formula & theory & remark & result \\
\hline
YB$_{6}$ (111) deposited on BeTe (110) & r²SCAN+rVV10 & this method failed a lab check: work of separation & work of separation (WoS) 0.424 J/m2 \\
KNiF$_{3}$ (100) deposited on cubic C (100) & r²SCAN+rVV10 & - & work of separation (WoS) 1.54 J/m2; closest atomic contact across the interface 1.45 angstrom \\
body-centered cubic W (110) deposited on Ni$_{3}$Ge (110), fit 2 & r²SCAN+rVV10 & - & work of separation (WoS) 5.64 J/m2; closest atomic contact across the interface 2.45 angstrom; work function of W minus that of Ni$_{3}$Ge 0.768 eV \\
LuNbO$_{4}$ (110) deposited on Ca$_{4}$As$_{2}$O (001) & r²SCAN+rVV10 & - & work of separation (WoS) 1.23 J/m2; closest atomic contact across the interface 2.23 angstrom; dipole-induced potential shift at the interface -1.35 eV \\
BaHCl (001) deposited on Cu$_{2}$ZnGeTe$_{4}$ (001) & r²SCAN+rVV10 & - & work of separation (WoS) 0.372 J/m2; closest atomic contact across the interface 2.53 angstrom; dipole-induced potential shift at the interface -0.411 eV \\
Ge$_{2}$Sb$_{2}$Te$_{5}$ (0001) deposited on Sb$_{2}$Te$_{3}$ (0001), fit 2 & r²SCAN+rVV10 & - & work of separation (WoS) 0.253 J/m2; closest atomic contact across the interface 3.67 angstrom; dipole-induced potential shift at the interface 0.00721 eV \\
ThSiO$_{4}$ (100) deposited on Cu$_{2}$ZnSiS$_{4}$ (010) & r²SCAN+rVV10 & - & work of separation (WoS) 0.936 J/m2; closest atomic contact across the interface 2.04 angstrom; dipole-induced potential shift at the interface -0.227 eV \\
InP (110) deposited on NdAlO$_{3}$ (11$\bar{2}$0) & r²SCAN+rVV10 & - & work of separation (WoS) 0.912 J/m2; closest atomic contact across the interface 2.16 angstrom; dipole-induced potential shift at the interface 0.507 eV \\